Calculated properties

compound & symmetry & case & theory & empty surface states below conduction bottom [eV] & tensile surface stress averaged over directions [N/m] \\
\hline
trigonal Ba3Bi2TeO9 (0001) & P-3c1 & top layer a half layer of Te, then 3 O & DFT (r2SCAN) & 1.25 & 0.6 \\
monoclinic Gd2W4O15 (001) & P2_1/c & top layer O, then Gd and O & DFT (r2SCAN) & 0.61 & -0.3 \\